TiCl3 (R-3), P = 3 GPa; r2SCAN+D3(BJ); lowest optical phonon at the zone centre (negative if imaginary): -705.5 cm⁻¹
Ca3Sc2Os (P4/mmm); SevenNet-0 (machine-learned potential); lowest optical phonon at the zone centre (negative if imaginary): 20.62 cm⁻¹
CaBaS2 (R-3m), under biaxial strain of +1.6% in the (0001) plane; WC; lowest optical phonon at the zone centre (negative if imaginary): 106.4 cm⁻¹
K2CsP (Fm-3m); r²SCAN; lowest optical phonon at the zone centre (negative if imaginary): 72.87 cm⁻¹; mean electronic relative permittivity: 5.841; long-wavelength refractive index (mean over directions): 2.417; birefringence (extraordinary less ordinary index): 0.000
rock-salt SnTe (Fm-3m), -1% biaxial strain in the (111) plane; PBEsol+SOC; lowest optical phonon at the zone centre (negative if imaginary): 18.69 cm⁻¹
SnNi8 (I4/mmm), under biaxial strain of -1.5% in the (001) plane; r²SCAN; lowest optical phonon at the zone centre (negative if imaginary): 139.0 cm⁻¹
Ca2BaF6 (Immm), using the BaPb2F6 cell parameters; r²SCAN; lowest optical phonon at the zone centre (negative if imaginary): -35.10 cm⁻¹; mean electronic relative permittivity: 2.128; long-wavelength refractive index (mean over directions): 1.459
Li3Ga (Fm-3m), -3.6% biaxial strain in the (110) plane; PBEsol; lowest optical phonon at the zone centre (negative if imaginary): 211.4 cm⁻¹